Calculated properties

Mo2Sc4AsTe [Cmmm] by SG4 -> calculated energy gap 0.00 eV